Simulation summary

Q: What does PBEsol give for La5SeP4 [R-3m]?
A: The electronic DOS in a window of about ±0.2 eV centered on the Fermi energy is 0.244 states/eV per atom.